{"compound": "OH-terminated β-Ga2O3(010) with 5.8 terminal and 5.8 bridging hydroxyls per nm²", "system": "surface Ga atom (bonded to 3 O, and to N of the adsorbate; 1.6 Å below the adsorbate-free surface's top heavy atom) beside the adsorbed product of the step OH* + N2H4 → NHNH2* + H2O, coverage 0.73 per nm²", "method": "HSE06 ΔSCF on r2SCAN+rVV10 geometries", "remark": "its lab check passed, but had no case like this; the product may have lower forms", "Ga 2p3/2 binding energy shift relative to the substrate peak [eV]": -0.16}